DFT results

crystal & case & theory & remark & result \\
\hline
clean molybdenum (110) surface & reaction Mo(PhEt)2 → C16H19Mo* + H* (by C-H scission; Mo(PhEt)2 = bis(ethylbenzene)molybdenum) at a full inhibitor layer of acetylacetone (enol) (bound by Hacac → C5H7O2* + ½ H2; 3.3 per nm²), less one molecule per cell,, 1.54 nm² surface unit cell & r²SCAN+rVV10 & - & Bader charge of the reacting C atom at the transition state -0.25 e; Bader charge of the reacting H atom at the transition state -0.16 e \\
clean ruthenium (0001) surface & reaction Ru(tmm)(CO)3 → Ru(tmm)(CO)2* + CO* (Ru(tmm)(CO)3 = tricarbonyl(trimethylenemethane)ruthenium) at a full inhibitor layer of 1,2,4-triazole (bound by triazole → C2H3N3*; 3.8 per nm²), less one molecule per cell,, 1.57 nm² surface unit cell & r²SCAN+rVV10 & the inhibitors move aside, over an unknown barrier & Bader charge of the reacting C atom at the transition state 0.73 e \\
clean platinum (111) surface & reaction Hf(NMe2)4 → C8H23HfN4* + H* (by C-H scission; Hf(NMe2)4 = tetrakis(dimethylamido)hafnium) at a full inhibitor layer of butanethiol (bound by BuSH → C4H9S* + ½ H2; 5.4 per nm²), less one molecule per cell,, 1.67 nm² surface unit cell & r²SCAN+rVV10 & an unconfirmed saddle & Bader charge of the reacting C atom at the transition state 0.52 e; Bader charge of the reacting H atom at the transition state -0.03 e \\
clean tungsten (110) surface & reaction HfCp(OMe)3 → HfC8H12O3* + H* + H* (in which further bonds part too; HfCp(OMe)3 = (cyclopentadienyl)trimethoxohafnium), 1.13 nm² surface unit cell & r²SCAN+rVV10 & - & Bader charge of the reacting C atom at the transition state -0.49 e; Bader charge of the reacting H atom at the transition state -0.10 e \\
clean copper (111) surface & reaction MeSH → CH3S* + H* (by C-H scission; MeSH = methanethiol), 0.88 nm² surface unit cell & r²SCAN+rVV10 & - & Bader charge of the reacting C atom at the transition state -0.28 e; Bader charge of the reacting H atom at the transition state -0.11 e \\
a-SiO$_2$ slab with 4.1 surface OH per nm² & reaction [C8H10O2Si]H* + RuO4 → [C8H10O2Si]ORuO2(OH)* at a full inhibitor layer of trimethoxy(phenyl)silane (bound by SiPh(OMe)3 + H* → SiC8H11O2* + CH4O; 2.1 per nm²), 1.45 nm² surface unit cell & r²SCAN+rVV10 & one patch of a glass that a learned potential made; the slab has a lower form & Bader charge of the reacting C atom at the transition state 0.55 e; Bader charge of the reacting H atom at the transition state 0.38 e \\
F-terminated 4H-SiC(0001) (one F per surface Si atom) & etch step (*C)3SiF + H(g) → (*C)2SiHF + *C• (H• breaking the Si-C back bond, from the Si side), 0.98 nm² supercell & r²SCAN+rVV10 & on the hexagonally stacked one of this polytype's two terraces; charges from the smooth valence density & Bader charge of the reacting C atom at the transition state -2.41 e; Bader charge of the reacting Si atom at the transition state 2.80 e; Bader charge of the reacting H atom at the transition state -0.31 e \\
amorphous Si$_3$N$_4$ film surface with NH$_2$ and NH site densities of 4.3 and 4.3 nm⁻², respectively & reaction [C6H3N3]H* + RuO4 → [C6H3N3]ORuO2(OH)* at a full inhibitor layer of benzotriazole (bound by benzotriazole + NH2* → C6H4N3* + NH3; 3.4 per nm²), less one molecule per cell,, 1.16 nm² surface unit cell & r²SCAN+rVV10 & one patch of a glass that a learned potential made; the slab has a lower form & Bader charge of the reacting C atom at the transition state 0.07 e; Bader charge of the reacting H atom at the transition state 0.23 e \\
bare TiN(100) & reaction Mo(PhEt)2 → C16H19Mo* + H* (by C-H scission, on the surface's metal atoms; Mo(PhEt)2 = bis(ethylbenzene)molybdenum) at a full inhibitor layer of trimethoxy(propyl)silane (bound by Si(nPr)(OMe)3 → SiC5H13O2* + CH3O*; 1.7 per nm²), 1.78 nm² cell & r²SCAN+rVV10 & an unconfirmed saddle & Bader charge of the reacting C atom at the transition state -0.27 e; Bader charge of the reacting H atom at the transition state -0.23 e \\